Computed values

| Formula | Space group | Case | Theory | Remark | Result |
|---|---|---|---|---|---|
| CdCN2 | R-3m | +0.5% biaxial strain parallel to (0001) | GW (G₀W₀@HSE06) | - | calculated smallest direct gap 4.231 eV |
| CdAs2 | I4122 | - | DFT (PBEsol) | - | volume 24.7 Å³ per atom |
| H | P63/mmc | at 2 GPa | rVV10 | without LO-TO splitting | highest zone-center phonon 4378 cm⁻¹ |
| Mg2AgGaTe4 | I-42m | - | DFT (PBEsol) | without LO-TO splitting | highest zone-center phonon 260 cm⁻¹ |
| CsKAgSb | P21/m | - | BEEF-vdW | - | bulk modulus 15 GPa |
| BaMgO2 | P4/nmm | at 4 GPa | HSE06 hybrid DFT | - | calculated band gap 4.24 eV |
| SnGe2Sb2Te6 | R3m | at 4 GPa | MS-PBEl | - | density of states within about 0.4 eV of the Fermi level 0.277 states/eV per atom |
| NbMo3CN | Imm2 | - | r2SCAN meta-GGA | - | electron-phonon coupling constant λ 0.445; electrons' mean free path at 300 K 5.286 nm |
| TaCu2 | I4/mmm | - | r2SCAN meta-GGA | - | resistivity times mean free path, ρλ (along c) 8.176 10⁻¹⁶ Ω m² |
| KMg4Bi3 | P4/mmm | - | DFT (PBEsol) | - | volume 31.4 Å³ per atom |
| RbPS2 | Cc | - | DFT (PBEsol) | - | elastic Debye temperature 165.3 K |
| Pt2B | P63/mmc | +2.25% biaxial strain parallel to (0001) | HSE06 hybrid DFT | doubtful | energy relative to the unstrained cell 12.46 meV/atom |